Simulation summary

We ran PET-OMat-S (machine-learned potential) on GaB$_3$N$_2$P$_2$ [P3m1, trigonal] and found that its minimum optical phonon frequency ω$_{min}$ at the Γ point (imaginary modes negative) is 135.7 cm⁻¹.

When ordered Ta$_{0.25}$Nb$_{0.75}$S$_2$ [Cmmm, orthorhombic] is calculated with MACE-MPA-0 (machine-learned potential), the minimum optical phonon frequency ω$_{min}$ at the Γ point (imaginary modes negative) is 66.27 cm⁻¹.

We ran DFT-PBEsol on γ-P$_3$N$_5$ (+1.2% (001) biaxial strain) and found that its minimum optical phonon frequency ω$_{min}$ at the Γ point (imaginary modes negative) is 242.3 cm⁻¹, its average ε$_∞$ is 5.358 and its isotropically averaged refractive index n(λ → ∞) is 2.315.

We ran SevenNet-l3i5 (machine-learned potential) on BiBr2F2Na [No. 99] (+1% biaxial strain in the (001) plane) and found that its minimum optical phonon frequency ω$_{min}$ at the Γ point (imaginary modes negative) is -33.31 cm⁻¹.

When ScTaO$_4$ [Cmc2$_1$, orthorhombic] is calculated with PET-OMat-S (machine-learned potential), the minimum optical phonon frequency ω$_{min}$ at the Γ point (imaginary modes negative) is 48.47 cm⁻¹.

We ran DFT (LDA) on hcp Ru [P6$_3$/mmc, hexagonal] and found that its minimum optical phonon frequency ω$_{min}$ at the Γ point (imaginary modes negative) is 211.2 cm⁻¹.

We ran MEAM (force field) on rock salt TiN [Fm$\bar{3}$m, cubic] (+2.4% (001) biaxial strain) and found that its minimum optical phonon frequency ω$_{min}$ at the Γ point (imaginary modes negative) is 390.7 cm⁻¹.

We ran DFT-PBEsol on TiSiC2 [R3m] (-2% biaxial strain in the (0001) plane) and found that its minimum optical phonon frequency ω$_{min}$ at the Γ point (imaginary modes negative) is 151.9 cm⁻¹, its average ε$_∞$ is 13.58 and its isotropically averaged refractive index n(λ → ∞) is 3.685.

We ran DFT-PBEsol on orthorhombic InS (at 3 GPa) and found that its minimum optical phonon frequency ω$_{min}$ at the Γ point (imaginary modes negative) is 37.92 cm⁻¹.

We ran MACE-MPA-0 (machine-learned potential) on LaYbTi2O6 [P4/mmm] and found that its minimum optical phonon frequency ω$_{min}$ at the Γ point (imaginary modes negative) is -121.2 cm⁻¹.

When a 2D slab of BiSbTe$_3$ (strained +0.8% along both in-plane axes) is calculated with DFT-PBEsol, the minimum optical phonon frequency ω$_{min}$ at the Γ point (imaginary modes negative) is 42.67 cm⁻¹.

We ran SevenNet-l3i5 (machine-learned potential) on Bi-I (at 1.5 GPa) and found that its minimum optical phonon frequency ω$_{min}$ at the Γ point (imaginary modes negative) is 64.05 cm⁻¹.